Computed values

* CdHg$_{3}$O$_{4}$ [Pm, No. 6]: RPA@r2SCAN (remark: doubtful: the cell and its end members may not have kept one structure) ΔE$_{mix}$ vs. Pnma HgO and Pnma CdO 49.49 meV atom⁻¹
* CdHgO$_{2}$ [Pmmn, No. 59]: PBEsol+D3(BJ) (remark: doubtful: it includes the strain energy of another functional's geometry) ΔE$_{mix}$ vs. Pnma HgO and Pnma CdO 67.29 meV atom⁻¹
* Cd$_{7}$HgO$_{8}$ [Cmmm, No. 65]: SevenNet-l3i5+D3(BJ) (machine-learned potential) ΔE$_{mix}$ vs. Pnma HgO and Pnma CdO 13.43 meV atom⁻¹
* Cd$_{3}$Hg$_{5}$O$_{8}$ [P1, No. 1]: r2SCAN+D3(BJ) ΔE$_{mix}$ vs. Pnma HgO and Pnma CdO 11.29 meV atom⁻¹